DFT results

Bi₂LaIO₈ (Cmmm) by r²SCAN shifted to the HSE06 gap => calculated offset of the absorption onset above the band gap 0.52 eV, energy at which direct absorption first reaches 10 per micrometre 3.55 eV, linear absorption coefficient (direct transitions, 589 nm) 0.00 per μm, photovoltaic efficiency limit of a 0.5 μm film from direct optical transitions 8.2 %